DFT results

formula & space group & functional & result & expt. \\
\hline
brizziite (NaSbO3) & - & DD-r2SCANH with spin-orbit coupling & computed band-gap energy 6.49 eV & band gap = 3.6 eV (ilmenite) \\
thorium nickel germanide (ThNi2Ge2) & I4/mmm & r²SCAN & density 9.80 g/cm^3; decomposition energy (negative if stable) 21 meV/atom; E_coh 5.32 eV/atom; Fermi-level density of states 0.50 per eV per atom & - \\
Li2ZrN2 & P-3m1 & r²SCAN & atomic volume 10.1 A^3/atom & - \\
vanadium oxide (V6O13) & C2/m & r²SCAN & B0 184 GPa & - \\